DFT results

r2SCAN with HSE06's shift gives amorphous Al39Si35B26 oxynitride with 12% N (remark: a learned potential made the glass) a theoretical optical band gap E_g from the Tauc plot of 6.22 eV and a n(633 nm) of 1.609.
r2SCAN with HSE06's shift gives germanium-selenium-sulfur glass (50 at.% Ge, 36 at.% Se and 14 at.% S) (remark: a learned potential made the glass; this method failed a lab check: Tauc gap, between like materials) a theoretical optical band gap E_g from the Tauc plot of 0.823 eV.
r2SCAN with HSE06's shift gives amorphous Si50B26P24 oxide (remark: a learned potential made the glass) a theoretical optical band gap E_g from the Tauc plot of 7.65 eV and a n(633 nm) of 1.488.
r2SCAN with HSE06's shift gives GeTe2S glass (remark: a learned potential made the glass; this method failed a lab check: Tauc gap, between like materials) a theoretical optical band gap E_g from the Tauc plot of 0.787 eV.
r2SCAN with HSE06's shift gives Bi/Zr-doped TiO2 glass (8 cation % Bi and 5 cation % Zr) (remark: a learned potential made the glass) a theoretical optical band gap E_g from the Tauc plot of 3.85 eV and a n(633 nm) of 2.450.
r2SCAN with HSE06's shift gives Ge4Te5Se glass (remark: a learned potential made the glass; this method failed a lab check: Tauc gap, between like materials) a theoretical optical band gap E_g from the Tauc plot of 0.468 eV.
r2SCAN with HSE06's shift gives Hf-Zr-Ta-O glass (cation ratio Hf:Zr:Ta = 58:36:6) (remark: a learned potential made the glass) a theoretical optical band gap E_g from the Tauc plot of 5.09 eV and a n(633 nm) of 2.129.
r2SCAN with HSE06's shift gives silicon-tellurium-sulfur glass (11 at.% Si, 39 at.% Te and 50 at.% S) (remark: a learned potential made the glass; this method failed a lab check: Tauc gap, between like materials) a theoretical optical band gap E_g from the Tauc plot of 0.924 eV.